* PtHfGe (Pnma): rev-vdW-DF2 energy relative to the F-43m structure 85.77 meV/atom
* TiPtSi (P-62m): MS1 energy relative to the F-43m structure -10.99 meV/atom